Simulation summary

| Compound | Case | Method | Remark | Classical capture barrier from the configuration-coordinate curves (electron capture at charge -1) [eV] | Marcus capture barrier (electron capture at charge -1) [eV] |
|---|---|---|---|---|---|
| zinc-blende CSi | Au$_{Si}$, total magnetization (μB): 2 for q = -1, 1 for q = -2 | HSE06 | the spin is unsure; such barriers missed their lab check, and real ones can be far lower | 0.03 | 0.03 |